| Formula | Symmetry | Method | Main EELS peak energy (TDDFT) [eV] |
|---|---|---|---|
| hexagonal Rh$_6$CeSi$_4$ | P$\bar{6}$m2 | time-dependent LDA | 25.6 |
| orthorhombic Os$_3$Re$_4$Zr$_2$ | Immm | time-dependent LDA | 26.3 |
| LiAlCl4 | Pc | time-dependent LDA | 19.6 |
| orthorhombic RuMo$_2$B$_2$ | Immm | time-dependent LDA | 26.7 |